Compound  Symmetry  Case  Theory  E_ads(O) from RPBE [eV]  E_ads(Cl) from RPBE [eV]  Difference in energy of adsorption (O minus Cl) at the GGA-RPBE level [eV]
nickel orthoborate  Pnnm, No. 58  (0 1 1)-oriented surface  RPBE  2.89  0.33  2.56